Simulation summary

When Pt4AgTiCu4 (Pmmm) (at 5 GPa) is calculated with r2SCAN, the longest Pt bond length in the first coordination shell is 2.838 angstrom and the dilatation ΔV/V is -2.441 %.